| Formula | Symmetry | System | Method | Remark | Result |
|---|---|---|---|---|---|
| Hg4BeSe5 | I-4 | interstitial Cd | a hydrogen-like model (on r²SCAN+rVV10's band mass) | a hydrogen-like estimate | defect donor level below the conduction band edge 0.00 eV; energy separation between the deepest defect level and the nearest band edge 0.01 eV |
| 2H-SiC | P63mc | Mn on Si's site | r²SCAN, against HSE06's band edges | - | defect donor level below the conduction band edge 1.77 eV; EA − EV 1.92 eV; energy separation between the deepest defect level and the nearest band edge 1.40 eV |
| Mg2HgSe3 | Cc | Sn on Hg's site | r²SCAN, against HSE06's band edges | - | defect donor level below the conduction band edge 0.70 eV; energy separation between the deepest defect level and the nearest band edge 0.94 eV |
| SnMg2GeN4 | Pmn21 | Cu_i defect | a hydrogen-like model (on r²SCAN's band mass) | a hydrogen-like estimate | defect donor level below the conduction band edge 0.03 eV |
| Ga7ScN8 | Cm | Li_i defect | a hydrogen-like model (on r²SCAN's band mass) | a hydrogen-like estimate | defect donor level below the conduction band edge 0.03 eV; energy separation between the deepest defect level and the nearest band edge 0.03 eV |
| Ta4CaO11 | P6322 | Mn_Ta defect | r²SCAN, against HSE06's band edges | - | defect donor level below the conduction band edge 4.14 eV; EA − EV 1.12 eV; energy separation between the deepest defect level and the nearest band edge 1.96 eV |
| Ge3Si | P-4m2 | C_i defect | r²SCAN, against HSE06's band edges | - | defect donor level below the conduction band edge 0.84 eV; EA − EV 0.66 eV; energy separation between the deepest defect level and the nearest band edge 0.25 eV |
| ZnCu2GeTe3S | Cm | Mg_i defect | r²SCAN+rVV10, against HSE06's band edges | - | defect donor level below the conduction band edge 0.10 eV; energy separation between the deepest defect level and the nearest band edge 0.24 eV |
| GeAs2Se4 | R-3m | Ni_i defect | r²SCAN+rVV10, against HSE06's band edges | - | defect donor level below the conduction band edge 0.66 eV; energy separation between the deepest defect level and the nearest band edge 0.17 eV |
| Ti8SrBa7O24 | I4mm | Ga_Ti defect | r²SCAN, against HSE06's band edges | - | defect donor level below the conduction band edge 3.17 eV; EA − EV 0.35 eV; energy separation between the deepest defect level and the nearest band edge 0.35 eV |
| Bi4SeS5 | C2/m | C_i defect | a hydrogen-like model (on r²SCAN+rVV10's band mass) | a hydrogen-like estimate | defect donor level below the conduction band edge 0.00 eV; energy separation between the deepest defect level and the nearest band edge 0.02 eV |
| alacranite (As8S9) | P2/c | Si_As defect | r²SCAN+rVV10, against HSE06's band edges | - | defect donor level below the conduction band edge 1.85 eV; EA − EV 1.41 eV; energy separation between the deepest defect level and the nearest band edge 0.98 eV; photon energy ħω_max at the maximum of the defect emission band 0.93 eV; classical barrier for nonradiative carrier capture 0.44 eV |
| Sc2TeS2 | Immm | Na_i defect | a hydrogen-like model (on r²SCAN+rVV10's band mass) | a hydrogen-like estimate | defect donor level below the conduction band edge 0.03 eV; energy separation between the deepest defect level and the nearest band edge 0.03 eV |
| YAl3N4 | Cm | Mg on Al's site | r²SCAN, against HSE06's band edges | - | defect donor level below the conduction band edge 2.80 eV; EA − EV 0.91 eV; energy separation between the deepest defect level and the nearest band edge 0.91 eV |
| GaBe2CuS4 | I-42m | Ni_Ga defect | r²SCAN, against HSE06's band edges | - | defect donor level below the conduction band edge 3.18 eV; EA − EV 1.08 eV; energy separation between the deepest defect level and the nearest band edge 1.08 eV |
| LaBiO3 | R3c | Co on Bi's site | r²SCAN, against HSE06's band edges | - | defect donor level below the conduction band edge 3.40 eV; EA − EV 1.96 eV; energy separation between the deepest defect level and the nearest band edge 1.96 eV |
| Al2AsP | P-4m2 | interstitial Cl | r²SCAN, against HSE06's band edges | - | defect donor level below the conduction band edge 0.79 eV; EA − EV 1.13 eV; energy separation between the deepest defect level and the nearest band edge 0.79 eV |
| La2Sr2O5 | Cmce | Ni_i defect | r²SCAN, against HSE06's band edges | - | defect donor level below the conduction band edge 2.52 eV; EA − EV 4.59 eV; energy separation between the deepest defect level and the nearest band edge 2.42 eV |
| HgAg2GeTeS3 | Cm | Zn_i defect | a hydrogen-like model (on r²SCAN+rVV10's band mass) | a hydrogen-like estimate | defect donor level below the conduction band edge 0.01 eV; energy separation between the deepest defect level and the nearest band edge 0.04 eV |
| V2Zn4O9 | P21 | Hf_V defect | r²SCAN, against HSE06's band edges | - | defect donor level below the conduction band edge 3.09 eV; EA − EV 0.93 eV; energy separation between the deepest defect level and the nearest band edge 0.93 eV |
| AlHg2CuSe4 | I-4 | Br_i defect | a hydrogen-like model (on r²SCAN's band mass) | a hydrogen-like estimate | defect donor level below the conduction band edge 0.00 eV; energy separation between the deepest defect level and the nearest band edge 0.00 eV |
| Wadsley–Roth WNb12O33 | - | Cr_Nb defect | r²SCAN, against HSE06's band edges | - | defect donor level below the conduction band edge 1.94 eV; EA − EV 2.18 eV; energy separation between the deepest defect level and the nearest band edge 1.50 eV; photon energy ħω_max at the maximum of the defect emission band 0.86 eV; classical barrier for nonradiative carrier capture 0.17 eV |
| C6O2F4 | P21/c | As_F defect | r²SCAN+rVV10, against HSE06's band edges | - | defect donor level below the conduction band edge 1.26 eV; energy separation between the deepest defect level and the nearest band edge 1.26 eV |
| SnZrO4 | Cmmm | Al_i defect | a hydrogen-like model (on r²SCAN's band mass) | a hydrogen-like estimate | defect donor level below the conduction band edge 0.02 eV |
| ZnMg8N6 | P63/mcm | Cu_Mg defect | r²SCAN, against HSE06's band edges | - | defect donor level below the conduction band edge 1.51 eV; EA − EV 1.96 eV; energy separation between the deepest defect level and the nearest band edge 0.67 eV |
| Cu3Ag3P2S8 | P1 | Zn_i defect | r²SCAN, against HSE06's band edges | - | defect donor level below the conduction band edge 1.22 eV; EA − EV 1.46 eV; energy separation between the deepest defect level and the nearest band edge 1.11 eV |
| monoclinic Sc2O3 | - | Ni_Sc defect | r²SCAN, against HSE06's band edges | - | defect donor level below the conduction band edge 3.68 eV; EA − EV 1.92 eV; energy separation between the deepest defect level and the nearest band edge 1.92 eV |
| TiHfO4 | P-1 | Cu_i defect | r²SCAN, against HSE06's band edges | - | defect donor level below the conduction band edge 0.86 eV; energy separation between the deepest defect level and the nearest band edge 2.37 eV |
| hexagonal Mg3BN3 | - | As_i defect | r²SCAN, against HSE06's band edges | - | defect donor level below the conduction band edge 1.03 eV; EA − EV 1.51 eV; energy separation between the deepest defect level and the nearest band edge 1.05 eV |
| ZnCdSi2P4 | I-4 | F_i defect | r²SCAN, against HSE06's band edges | - | defect donor level below the conduction band edge 1.28 eV; EA − EV 0.85 eV; energy separation between the deepest defect level and the nearest band edge 0.85 eV |
| SnCdAg2Se2S2 | C2 | Ge_S defect | r²SCAN+rVV10, against HSE06's band edges | - | defect donor level below the conduction band edge 0.80 eV; energy separation between the deepest defect level and the nearest band edge 0.22 eV; photon energy ħω_max at the maximum of the defect emission band 0.63 eV; classical barrier for nonradiative carrier capture 0.61 eV |
| Ag2GeSe2S | Cmc21 | Co_i defect | r²SCAN+rVV10, against HSE06's band edges | - | defect donor level below the conduction band edge 0.24 eV; EA − EV 1.02 eV; energy separation between the deepest defect level and the nearest band edge 0.30 eV |